Computed values

Crystal & Space group & Case & Theory & Cubic forces at classical thermal displacements percent of harmonic & Four phonon percent of heat carrying phonons scattering & Tunnelling percent of conductivity \\
\hline
RbSm$_3$F$_{10}$ & Fm$\bar{3}$m, no. 225 & at 300 K & DFT (r2SCAN) & 19 & 10 & 15 \\
Sc$_{11}$Ge$_{10}$ & I4/mmm, no. 139 & at 300 K & DFT (r2SCAN) & 17 & 6 & 16 \\
Cs$_3$TaS$_4$ & Pnma, no. 62 & at 300 K & r²SCAN+rVV10 & 20 & 26 & 50 \\
TiAl3-type Pd$_3$In & I4/mmm, no. 139 & at 300 K & DFT (r2SCAN) & 20 & 11 & 6 \\
Ag$_2$CdSiSe$_2$S$_2$ & Fmm2, no. 42 & at 300 K & DFT (r2SCAN) & 22 & 31 & 21 \\
Cu2CoO3 & Pmmn & at 300 K & r²SCAN+U & 21 & 9 & 3 \\
K$_2$Zn$_2$Be$_2$Si$_3$O$_{11}$ & Imma, no. 74 & at 300 K & DFT (r2SCAN) & 14 & 23 & 20 \\
TiO2(B) & C2/m & at 300 K & DFT (r2SCAN) & 15 & 7 & 9 \\